We ran HSE06 on K₂Na₂PoTe (P4/nmm) (2/2 superlattice) and found that its calculated band gap is 2.17 eV.

We ran PBEsol on Cr4AsP (P4/nmm) (2 + 2 superlattice) (remark: not the ground state) and found that its shear modulus (Hill average) is 42.27 GPa, its Young's modulus (Hill average) is 116.6 GPa, its Poisson's ratio (Hill average) is 0.380, its longitudinal speed of sound in a polycrystal is 5.895 km/s, its transverse speed of sound in a polycrystal is 2.595 km/s and its elastic Debye temperature is 363.3 K.

We ran PBEsol on CuAgSc2S4 (I-4) (1 + 1 superlattice) and found that its hole mass (harmonic mean over directions) is 1.289 m_e and its median energy of the optical transitions is 3.938 eV.

When Nd₂InAl intermetallic (P4/mmm) is calculated with PBEsol (remark: doubtful), the lattice constant c is 7.480 Å.

We ran HSE06+D3 on ZrCl₂Br₂ (P2/c) and found that its calculated band gap is 4.20 eV.

We ran PET-OMAD-S (machine-learned potential) on Ca2SnPbAsP (P4mm) (1 + 1 superlattice) and found that its volume is 26.5 Å³ per atom.

When Na₂SrSeS (P3m1) (3/3 superlattice) is calculated with PBEsol, the volume is 25.6 Å³ per atom.

When magnesium zinc sulfide (Mg₃ZnS₄) (P4̄3m) is calculated with HSE06, the onset of strong absorption (10 per μm) is 5.084 eV, the reflectance at 589 nm is 12.21 %, the refractive index at 589 nm is 2.074, the extinction coefficient at 589 nm is 0.000, the refractive index at 193 nm is 2.994 and the extinction coefficient at 193 nm is 0.851.

When Sr₄Pt₂AuZn intermetallic (P6̄m2) is calculated with r2SCAN, the density is 6.042 g/cm³, the mean distance to the nearest neighbour is 2.934 Å, the lattice constant a is 4.541 Å, the lattice constant c is 15.44 Å and the mean distance from Sr to its 6 nearest neighbours is 3.245 Å.

We ran PET-OMat-S (machine-learned potential) on Ca₂La₂Zn₂Al intermetallic (R3̄m) (2/2 superlattice) and found that its bulk modulus is 30 GPa.

We ran PET-OMAD-S (machine-learned potential) on SrCaAg2AsP (P3m1) (1 + 1 superlattice) and found that its elastic Debye temperature is 288.7 K.

We ran r2SCAN on YbPdPtPb intermetallic (P4/mmm) (2/2 superlattice) and found that its lattice constant a is 4.325 Å and its mean distance from Pb to its 12 nearest neighbours is 3.175 Å.

We ran WC on Pd₂Pb₂SeS (Pc) (2/2 superlattice) (remark: doubtful: it includes the strain energy of another functional's geometry) and found that its energy of formation is -0.39 eV per atom.

When In2Se2TeS (Cm) (1 + 1 superlattice) is calculated with sX-LDA, the calculated band gap is 0.53 eV.

When La₂CoNiCu₂Si₄ (P4mm) (1/1 superlattice) is calculated with LAK, the density of states within about 0.4 eV of the Fermi level is 0.493 states/eV per atom.

We ran HSE06 on TiWSi2O8 (Imm2) (1 + 1 superlattice) and found that its net moment is 0.00 μB per atom.

We ran SevenNet-0 (machine-learned potential) on Ti₆SnGeN₂ (Amm2) (1/1 superlattice) and found that its energy of formation is -1.10 eV per atom.

We ran PBEsol on CsRbC₂N₂ (Pc) (2/2 superlattice) and found that its transverse speed of sound in a polycrystal is 1.313 km/s and its elastic Debye temperature is 154.9 K.

We ran HSE06 on Cs3RbK2BiAs (P3m1) (2 + 2 superlattice) and found that its volume is 48.6 Å³ per atom.

When strontium cadmium indium silicide (Sr₄CdInSi₂) (Pmm2) (2/2 superlattice) is calculated with r2SCAN, the mean distance from Cd to its 2 nearest neighbours is 2.712 Å.

When Ta₄WRu intermetallic (P4/mmm) is calculated with PBEsol, the density of states within about 0.4 eV of the Fermi level is 0.551 states/eV per atom.

When BaSrFe2Co2P4 (C222) (2 + 2 superlattice) is calculated with r2SCAN, the density of states within about 0.4 eV of the Fermi level is 0.459 states/eV per atom.

We ran PET-OMat-S (machine-learned potential) on Fe₃Co intermetallic (Pmmn) and found that its bulk modulus is 164 GPa.

We ran HISS+SOC on NbRu₃ intermetallic (P6₃/mmc) and found that its calculated band gap is 0.00 eV. In the lab, NbRu3 (phase not stated) shows a band gap of 0 eV (a metal, no gap).